First-principles data

Crystal, Space group, Case, Method, Remark, Highest-frequency Γ mode without LO–TO splitting [1/cm]
Ruddlesden-Popper Sr3Fe2O6, I4/mmm, +4.5% shear strain between [001] and [110], r2SCAN, not the ground state; without LO-TO splitting, 619
tetragonal Ti5Fe, P4/mmm, -, PET-OMat-S (machine-learned potential), without LO-TO splitting, 305
monoclinic magnesium metastannate, P2_1/m, -2.4% axial strain in the [010] direction, rigid-ion Morse (force field), without LO-TO splitting, 786
Ti3Zn, P63/mmc, -, HSE06, without LO-TO splitting, 292